Calculated properties

crystal	symmetry	expt.	theory	result
SnCl3	R-3	-	r2SCAN	crystallographic density Dx 3.01 g/cc; signed distance to the hull of all other phases (positive above) 42 meV per atom; energy of cohesion 2.88 eV/atom
monoclinic NaHS	P21/m	NaHS (rhombohedral, R-3m): density 1.79 g/cm³	r2SCAN	crystallographic density Dx 1.83 g/cc; signed distance to the hull of all other phases (positive above) -90 meV per atom; energy of cohesion 2.93 eV/atom
rhombohedral Ca3WO6	R3	-	r2SCAN	crystallographic density Dx 4.99 g/cc; energy of cohesion 6.16 eV/atom
monoclinic Li3PH(BH4)	Cm	-	r2SCAN+rVV10	crystallographic density Dx 1.08 g/cc; energy of cohesion 3.07 eV/atom
YScRu2Rh2	Imm2	-	r2SCAN	crystallographic density Dx 8.84 g/cc; signed distance to the hull of all other phases (positive above) 112 meV per atom; energy of cohesion 5.80 eV/atom; density of states at the Fermi energy 0.75 per eV per atom
VCrH4	P4/mmm	-	r2SCAN	crystallographic density Dx 4.60 g/cc; signed distance to the hull of all other phases (positive above) -18 meV per atom; energy of cohesion 3.08 eV/atom; density of states at the Fermi energy 0.23 per eV per atom
hexagonal LiSrTl	P63/mmc	-	PBEsol	crystallographic density Dx 5.82 g/cc; density of states at the Fermi energy 0.93 per eV per atom
K2PbO3	Cmc21	-	r2SCAN	crystallographic density Dx 4.98 g/cc; signed distance to the hull of all other phases (positive above) 28 meV per atom; energy of cohesion 3.55 eV/atom
cubic TiNb	Pm-3m	-	r2SCAN	crystallographic density Dx 6.60 g/cc; energy of cohesion 5.47 eV/atom; density of states at the Fermi energy 1.33 per eV per atom
langasite-type Ba3Ga3NbSi2O14	-	-	PBEsol	crystallographic density Dx 5.09 g/cc
cubic Ir2CoGa	Fm-3m	-	r2SCAN	crystallographic density Dx 15.98 g/cc; signed distance to the hull of all other phases (positive above) 33 meV per atom; energy of cohesion 5.64 eV/atom; density of states at the Fermi energy 1.08 per eV per atom
α-AuSe	C2/m	-	r2SCAN+rVV10	crystallographic density Dx 9.75 g/cc; signed distance to the hull of all other phases (positive above) -54 meV per atom; energy of cohesion 3.34 eV/atom; density of states at the Fermi energy 0.10 per eV per atom
ZrTe2	P63mc	ZrTe2 (P-3m1): density 6.38 g/cm³	r2SCAN+D4	crystallographic density Dx 5.96 g/cc; signed distance to the hull of all other phases (positive above) 7 meV per atom; density of states at the Fermi energy 0.19 per eV per atom
Ba3BiN	P63/mmc	-	r2SCAN+rVV10	crystallographic density Dx 6.30 g/cc; energy of cohesion 3.89 eV/atom
tetragonal YAu2Si2	I4/mmm	-	r2SCAN	crystallographic density Dx 9.75 g/cc; signed distance to the hull of all other phases (positive above) 8 meV per atom; energy of cohesion 4.64 eV/atom; density of states at the Fermi energy 0.23 per eV per atom
3R-ZrCl2	R3m	-	vdW-DF3-opt2	crystallographic density Dx 4.25 g/cc; signed distance to the hull of all other phases (positive above) -120 meV per atom